First-principles data

Compound; Space group; System; Functional; Remark; Highest zone-center phonon [cm⁻¹]
tetragonal Al2B3N5; I-4m2; P = 2 GPa; r2SCAN+D3(BJ); without LO-TO splitting; 1158
trigonal Sr3S2Se; P-3m1; -; DFT (LDA); without LO-TO splitting; 261